Calculated properties

Compound & System & Functional & Remark & ¹⁷O principal hyperfine coupling constant (smallest in magnitude) [MHz] & Principal component of A(¹⁷O) with the second-largest magnitude [MHz] & Largest-magnitude principal value of the ¹⁷O hyperfine tensor [MHz] & Core contribution to the ¹⁷O Fermi contact term [MHz] \\
\hline
ferroelectric orthorhombic hafnium dioxide & Lu$_{\mathrm{Hf}}$, charge +1, spin 1, about C1 symmetry, nucleus: O with 3 Hf at 2.07 to 2.17 Å, 2.73 Å from the atom with the most spin & HSE & a lower, rearranged state exists; the electron may be partly the host's own & 0.48 & 0.58 & -11.5 & 3.34 \\